Computed values

CuAu-ordered GaP₀.₅As₀.₅, neutral P-site vacancy, 32-atom host supercell
functional: LDA
mean outward displacement of first-shell atoms from the defect site: -0.218 angstrom
largest atomic shift in the host crystal: 0.241 angstrom

ordered Hf₀.₅Zr₀.₅Br₄ (space group P2), neutral Br-site vacancy (site 2 of 4), 30-atom host supercell
functional: PBE+D3(BJ)
mean outward displacement of first-shell atoms from the defect site: 0.655 angstrom
largest atomic shift in the host crystal: 0.683 angstrom

ordered Sn₀.₃₇₅Si₀.₆₂₅ (space group Amm2), neutral Si-site vacancy (site 1 of 4), 32-atom host supercell
functional: PBEsol
mean outward displacement of first-shell atoms from the defect site: -0.350 angstrom
largest atomic shift in the host crystal: 0.549 angstrom

RbNiCl₃ (rubidium nickel chloride) (space group P6₃/mmc), neutral Ni-site vacancy, 30-atom host supercell
functional: PBEsol
mean outward displacement of first-shell atoms from the defect site: 0.207 angstrom
largest atomic shift in the host crystal: 0.280 angstrom

Zr2InC MAX phase (space group P63/mmc), neutral In vacancy, 32-atom cell
functional: r²SCAN
mean outward displacement of first-shell atoms from the defect site: 0.001 angstrom
largest atomic shift in the host crystal: 0.030 angstrom

Al3Ag (space group Pm-3m), neutral Ag vacancy, 32-atom cell
functional: PBE
mean outward displacement of first-shell atoms from the defect site: -0.049 angstrom
largest atomic shift in the host crystal: 0.049 angstrom

PbTi4P6O24 (space group R-3), neutral Ti vacancy (site 2 of 2), 35-atom cell
functional: PBEsol
mean outward displacement of first-shell atoms from the defect site: 0.266 angstrom
largest atomic shift in the host crystal: 0.548 angstrom

Na₃PaF₈ (sodium octafluoroprotactinate(V)) (space group I4/mmm), neutral F-site vacancy, 24-atom host supercell
functional: PBEsol
mean outward displacement of first-shell atoms from the defect site: -0.051 angstrom
largest atomic shift in the host crystal: 0.391 angstrom